[r2SCAN] HfO2 (Pca21), (110) surface, 7.2 Å film: γ_surf = 1.70 J m-2
[vdW-DF] PdNi3B2 (Fmm2), (110) surface, 7.5 Å film (remark: doubtful: the cells may differ in a second way, such as a distortion that only some of them made, so their differences needn't come from the stated change): density of states within about 0.2 eV of the Fermi energy = 0.605 states/eV per atom